Computed values

amorphous SiO2 surface with an OH density of 4.1 nm⁻², bis(ethylcyclopentadienyl)ruthenium adsorbed on a full inhibitor layer of benzotriazole (bound by benzotriazole + OH* → C6H4N3* + H2O; 2.1 per nm²), A = 1.45 nm², P = 10 Pa; transition-state theory on rev-vdW-DF2//r2SCAN+rVV10 (remark: not checked against measurements; one patch of a glass that a learned potential made; the slab has a lower form; with estimated vibrations); log10 of the equilibrium fractional coverage by the intact molecule, ignoring reactions (250 °C) -6.0
diamond (carbon), C interstitial paired with a C interstitial, charge -1, spin 1/2, about C1 symmetry, nucleus: C with 4 C at 1.49 to 1.58 Å, 4.11 Å from the atom with the most spin; DFT-HSE06; isotropic ¹³C hyperfine coupling a 51.3 MHz; axial ¹³C hyperfine coupling b (A∥ = a + 2b) 4.00 MHz; net spin on the atom (in its Voronoi cell) 0.038 electrons; net s spin on the atom (in its PAW sphere) 0.007 electrons; net p spin on the atom (in its PAW sphere) 0.022 electrons